Computed values

Calculations on the reaction Mg-O + NH3 → Mg-NH2 + H-O of one molecule with one Mg-O bond in amorphous MgSiO3 (at one 1.97 Å bond picked for a low transition state, with the attacked Mg bonded to 4 O, and the leaving O to 1 Si and 2 Mg at angles of 91° and 141° to the bond, with the molecule beside it, before it reacts) with r2SCAN+rVV10 (remark: a learned potential made the glass; other bonds change too) yield a q_Bader(attacked Mg) of 1.68 e, an AIM charge on the departing oxygen atom of -1.63 e, a Bader charge on the N atom of the molecule of -1.40 e and an atoms-in-molecules (AIM) net charge of the transferred hydrogen of 0.43 e.
With r2SCAN+rVV10, we obtain for the reaction Mg-O + NH3 → Mg-NH2 + H-O of one molecule with one Mg-O bond in amorphous CaMgSi2O6 (at one 2.1 Å bond picked for a low transition state, with the attacked Mg bonded to 5 O, and the leaving O to 1 Si, 2 Mg and 1 Ca at angles of 94°, 96° and 163° to the bond, before the molecule comes) (remark: a learned potential made the glass) a q_Bader(attacked Mg) of 1.70 e and an AIM charge on the departing oxygen atom of -1.62 e.